{"compound": "SnSc6As3P2", "space_group": "C2/m, no. 12", "method": "r2SCAN", "average Bader volume per Sc atom [Å³]": 11.2, "average Bader volume per Sn atom [Å³]": 33.5, "average Bader volume per As atom [Å³]": 30.1, "average Bader volume per P atom [Å³]": 28.8}
{"compound": "AgLaAs2", "space_group": "Pbcm, no. 57", "method": "r2SCAN", "average Bader volume per La atom [Å³]": 21.9, "average Bader volume per Ag atom [Å³]": 18.5, "average Bader volume per As atom [Å³]": 25.8}